First-principles data

r2SCAN on HSE06 geometries predicts that Ga on Si's site next to In on Si's site in diamond cubic Si (Fd-3m) (charge -1, spin 1/2, about C3v symmetry, nucleus: Si with 4 Si at 2.35 to 2.36 Å, 3.65 Å from the atom with the most spin, mean of 3 alike) (remark: the isotropic part lacks core polarization) has a ²⁹Si Fermi contact term of -27.0 MHz and an anisotropic ²⁹Si hyperfine constant b (A∥ = a + 2b) of -3.99 MHz. PBEsol on HSE06 geometries gives a complex of O in an interstitial position and Al substituting for Si (Oᵢ–Al_Si) in 4H-silicon carbide (4H polytype, charge 0, spin 1/2, on the quasi-cubic site of Si, about Cs symmetry, nucleus: Si with 4 C at 1.82 to 1.88 Å, 1.82 Å from the atom with the most spin, mean of 2 alike) (remark: the isotropic part lacks core polarization) a ²⁹Si Fermi contact term of 22.8 MHz and an anisotropic ²⁹Si hyperfine constant b (A∥ = a + 2b) of 0.64 MHz.